Computed values

compound & symmetry & theory & electrical resistivity at 300 K [μΩ·cm] \\
\hline
CsCl-type LaIn & Pm-3m & DFT (r2SCAN) & 45.9 \\
MgIn2 intermetallic & P-3m1 & DFT (r2SCAN) & 11.0 \\
Ni3CdInS2 & R-3m & DFT-PBEsol & 18.2 \\
iridium beryllium silicide Ir3Be2Si & P-3m1 & DFT (r2SCAN) & 2.5 \\
barium cobalt ruthenium antimonide BaCoRuSb2 & I-4m2 & DFT-PBEsol & 49.7 \\
MnP-type RhSb & - & DFT (r2SCAN) & 31.5 \\
CsLaHg2Cd2 & P-3m1 & DFT-PBEsol & 48.0 \\
YRh2 intermetallic & Fd-3m & DFT-PBEsol & 24.6 \\
IrCuBe2 & P4/mmm & DFT (r2SCAN) & 6.8 \\
LiZn2Al intermetallic & P-3m1 & DFT (r2SCAN) & 8.2 \\
RhIrB2 & P-6m2 & DFT-PBEsol & 7.0 \\
calcium rhodium phosphide CaRh2P2 & I4/mmm & DFT (r2SCAN) & 63.3 \\
strontium silver antimonide Sr2Ag3Sb & P-6m2 & DFT-PBEsol & 28.9 \\
LaThP2 & P4/mmm & DFT (r2SCAN) & 16.3 \\
lutetium thorium boride LuThB4 & P6/mmm & DFT (r2SCAN) & 16.9 \\
Pd5InP & P4/mmm & DFT (r2SCAN) & 12.6 \\